Task: estimate the r²SCAN result for YbNi4Cd [#216].
Answer: mass per unit volume 10.30 g/cm3, cohesive energy 3.84 eV atom⁻¹ and total density of states (TDOS) at E_F 1.37 per eV per atom

Q: What does Boltzmann equation in r2SCAN, with S's mass set to 79 give for Mg2ZnS3 [#9] (temperature: 300, mass of: S, mass: 79.0)?
A: The Γ_4ph/Γ_total of heat-carrying phonons at room temperature (r2SCAN, BTE, mass of one element changed) is 12.0 %, the mean free path above which phonons carry half of the heat at room temperature (Boltzmann transport equation, r²SCAN, altered mass for one element) is 116.6 nm, the κ_ph,a (300 K, r2SCAN BTE, modified mass for one atomic species) is 17.66 W/mK, the κ_L along b at room temperature (r2SCAN, phonon BTE, modified mass for one element) is 15.96 W/mK and the phonon thermal conductivity in the c direction at room temperature from the BTE with r2SCAN force constants and one element assigned a different mass is 17.53 W/mK.

Task: estimate the Boltzmann equation in the hybrid HSE06 result for IrSb2 [#14].
Answer: fraction of the lattice thermal conductivity due to wave-like tunneling at room temperature with the HSE06 hybrid functional 0.33 %, κ_L,max/κ_L,min at room temperature (HSE06, BTE) 1.24, lattice contribution to the thermal conductivity at room temperature, minimized over direction (Boltzmann equation, HSE06 hybrid functional) 19.21 W/mK, mean fractional phonon linewidth ⟨Γ/ω⟩ at room temperature from HSE06 0.2 % and HSE06-BTE ⟨κ_l⟩ at room temperature 21.95 W/mK

Q: What does a fit to the RPA's screening (on r2SCAN's bands) give for GeSiS4 [#82]?
A: The inverse range of the dielectric screening is 1.23 Å⁻¹.

Task: estimate the HSE06+D3 result for DyBrF2 [#166].
Answer: formation energy per atom -3.62 eV atom⁻¹

Task: estimate the r²SCAN result for Sc(TeO3)F [#52].
Answer: r2SCAN Boltzmann-transport lattice thermal conductivity κ_l along the best-conducting direction at room temperature 2.89 W/mK

Task: estimate the r²SCAN result for ScMo2O6 [#136].
Answer: total magnetic moment per atom 0.33 Bohr magnetons per atom

Task: estimate the r2SCAN+D4 result for Ge3Te4 [#166].
Answer: total magnetic moment per atom 0.00 Bohr magnetons per atom

Q: What does r²SCAN give for Ti4MoSe4 [I4/m]?
A: The plasma frequency anisotropy ω_p,mid/ω_p,max along the principal axes is 0.90, the solar absorptivity of a planar surface is 47 %, the light transmittance τ_v of a layer of thickness 10 nm under daylight illumination is 28 %, the Q_LSP (−ε′/ε″) at 633 nm is 0.00, the R(633 nm) is 52 % and the 633 nm reflectivity contrast between light polarizations is 6 points.

Q: What does r²SCAN give for Ti4NbC4 [I4/m]?
A: The formation energy per atom is -0.88 eV atom⁻¹.

Task: estimate the r2SCAN+rVV10 result for Li5AsSe4Br2 [#38].
Answer: mass per unit volume 3.65 g/cm3, energy relative to the most stable decomposition products 25 meV per atom and cohesive energy 3.20 eV atom⁻¹

Task: estimate the r2SCAN+U result for LiMn2P3O10 [#11].
Answer: total magnetic moment per atom 0.00 Bohr magnetons per atom

Q: What does spin-polarised G0W0 from r2SCAN+U give for BaSrCu2O4 [#123] (start: r²SCAN+U)?
A: The r²SCAN+U-based G₀W₀ offset of the lowest unoccupied d level above the conduction band edge is 0.47 eV.

Q: What does strained cells' levels (r2SCAN, without spin-orbit coupling) give for SrSn3S4 [Pm]?
A: The deformation potential Ξ of the conduction band is 1.8 eV.

Task: estimate the rev-vdW-DF2 result for Ga5As3Te3 [#25].
Answer: atomic volume 26.9 Å³/atom

Task: estimate the r²SCAN result for CuScTe2 [R3m].
Answer: formation energy per atom -0.93 eV atom⁻¹